First-principles data

Within r2SCAN, R-phase FeBiO3 is found to have an electron effective mass of 3.42 m_e.